crystal	symmetry	theory	remark	result
tetragonal sodium lithium tantalum sulfide (Na2LiTaS4)	P-42m	r²SCAN+rVV10	-	quadrupole coupling size (Li) 0.039 MHz; highest NQR line (Li) 0.019 MHz; field gradient Vzz (Ta) -4.49 ×10²¹ V/m²; field gradient's asymmetry (Ta) 0.00; quadrupole coupling size (Ta) 345 MHz; highest NQR line (Ta) 73.8 MHz
orthorhombic europium scandium niobium oxide (Eu2ScNbO7)	Imma	hybrid DFT (HSE06)	-	calculated band gap 2.6 eV
orthorhombic intermetallic V5Mn	Cmmm	DFT (r2SCAN)	-	formation energy -0.1 eV/atom
monoclinic Er4BaSi5O17	P21/m	DFT (r2SCAN)	4f levels left out	calculated band gap 5.6 eV
tetragonal intermetallic Sc3Ni2Ga	P4/mmm	DFT (r2SCAN)	-	resistivity times mean free path along worst axis 14.4 ×10⁻¹⁶ Ω m²
rhombohedral titanium ruthenium selenide (Ti3RuSe6)	R-3	hybrid DFT (HSE06)	-	sizes of the largest moments within atomic spheres (Ti) 0.76 μB; sizes of the largest moments within atomic spheres (Ru) 0.11 μB
ScRhGaAl4	P4/mmm	DFT (r2SCAN)	-	states at the Fermi level 0.28 per eV per atom
tetragonal intermetallic FeRu	P4/mmm	DFT (r2SCAN)	-	absorption of a small sphere in water (400 to 700 nm) 8.9 μm²/μm³; absorption of a small sphere in water (700 to 1350 nm) 3.1 μm²/μm³
tetragonal intermetallic ScPdPtZn	I-4m2	DFT (r2SCAN)	-	formation energy -0.9 eV/atom
monoclinic FeYGe2O7	C2/m	r²SCAN+U	-	elastic constant (C46) -27.6 GPa
tetragonal nickel copper antimonide (Ni5CuSb2)	I4/mmm	DFT (r2SCAN)	-	states at the Fermi level 0.76 per eV per atom
Ba3Br2F4	I4/mmm	DFT (r2SCAN)	-	mean Bader basin volume (Ba) 24.6 Å³; mean Bader basin volume (Br) 36.7 Å³; mean Bader basin volume (F) 15.7 Å³
trigonal intermetallic CrMnFe	P3m1	DFT (r2SCAN)	-	unscreened plasma energy of free electrons 4.43 eV; least unscreened plasma energy over polarisations 3.87 eV; lowest plasmon 12.02 eV; sunlight absorbed by an opaque piece 40 %; daylight through a 10 nm film 17 %; width of hyperbolic range 0.00 eV
cubic intermetallic TiCoIrGa	F-43m	DFT (r2SCAN)	-	mean Bader basin volume (Ti) 8.9 Å³; mean Bader basin volume (Co) 12.5 Å³; mean Bader basin volume (Ir) 20.9 Å³; mean Bader basin volume (Ga) 11.7 Å³
rhombohedral lanthanum cerium thorium nitride (La4CeTh3N8)	R-3m	DFT (r2SCAN)	-	electrons per atom (filled shells, Ce 4f) 1.0; band centre from the Fermi level (filled shells, Ce 4f) -0.76 eV; electrons per atom (filled shells, Th 6d) 1.8; band centre from the Fermi level (filled shells, Th 6d) -3.09 eV; electrons per atom (filled shells, Th 5f) 0.6; band centre from the Fermi level (filled shells, Th 5f) -2.55 eV
rhombohedral W2TaSe4S2	R3m	r²SCAN+rVV10	-	band centre from the Fermi level (filled shells, S 3p) -3.37 eV
BaPd2Al2	I4/mmm	DFT (r2SCAN)	-	elastic constant (C11) 90.0 GPa; elastic constant (C12) 41.1 GPa; elastic constant (C13) 39.0 GPa; elastic constant (C33) 53.8 GPa; elastic constant (C44) 30.8 GPa; elastic constant (C66) 11.7 GPa
monoclinic calcium chromium nitride (Ca5CrN5)	C2/m	DFT (r2SCAN)	-	electrons outside the atoms per formula unit 0.42
RbTlCdBr4	P21/m	r²SCAN+rVV10	-	hole mass (at 19° from the normal to the ab plane) 1.7 m_e; hole mass (along b) 2.5 m_e; hole mass (at 19° from a) 3.8 m_e
orthorhombic intermetallic LaYAu2	Amm2	DFT (r2SCAN)	-	electrons per atom (filled shells, Au 5d) 9.5; band centre from the Fermi level (filled shells, Au 5d) -5.09 eV
orthorhombic PaGeV2O8	Cmm2	r²SCAN+U shifted to the HSE06 gap	-	refractive index at 589 nm (along a) 2.40; refractive index at 589 nm (along b) 2.34; refractive index at 589 nm (along c) 2.43
tetragonal intermetallic Sc2CuAl8	P4/mmm	DFT (r2SCAN)	-	elastic constant (C11) 194 GPa; elastic constant (C12) 22.7 GPa; elastic constant (C13) 63.5 GPa; elastic constant (C33) 167 GPa; elastic constant (C44) 53.9 GPa; elastic constant (C66) 66.6 GPa
inverse Heusler AlNiFe2	-	DFT (r2SCAN)	-	site moments (Ni) 0.59 μB; site moments (Al) -0.08 μB
MnGeI4	C2/m	r²SCAN+U+rVV10	-	electrons per atom (filled shells, Mn 3d) 5.2; band centre from the valence band top (filled shells, Mn 3d) -4.17 eV; electrons per atom (filled shells, Ge 4s) 2.0; band centre from the valence band top (filled shells, Ge 4s) -6.52 eV; electrons per atom (filled shells, Ge 4p) 1.9; electrons per atom (filled shells, I 5p) 5.3